Computed values

Formula	Space group	Case	Functional	Remark	Result
NbSe2Br2	C2/m	freestanding sheet, 1-layer	r2SCAN+D3(BJ)-ATM	-	ionization energy 5.53 eV
CdPb5S6(10-10) surface	P-3m1	10.7 Å thin film	GGA-PBEsol	-	electron affinity 4.12 eV
Co3Si	P63/mmc	Cr substituting for Co, 1 in 18	HSE06	doubtful: the cells may be in different spin or electronic states, so their differences needn't come from the stated change	density of states within about 0.4 eV of the Fermi level 0.264 states/eV per atom
LaYBC2	I4mm	neutral La vacancy, 25-atom cell	GGA-PBEsol	-	density of states within about 0.4 eV of the Fermi level 0.256 states/eV per atom
In2PdZr(001) surface	Cmcm	3.5 Å thin film	HSE06	-	work function 3.98 eV
AlMo5Nb6	C2/m	neutral Mo vacancy (site 2 of 3), 24-atom host supercell	GGA-PBEsol	-	density of states within about 0.4 eV of the Fermi level 0.741 states/eV per atom
ScLuLa2O6	P3m1	-	GGA-PBEsol	-	energy of formation -3.43 eV/atom
Ti3SiN2	P6_3/mmc	Ge substituting for Si, substituted fraction x = 1/8	LDA	doubtful: it includes the strain energy of another functional's geometry	substitution energy 0.12 eV